* tungsten (110) in contact with sodium tantalate (120) (orthorhombic perovskite type): r2SCAN+rVV10 interfacial spacing d 1.37 Å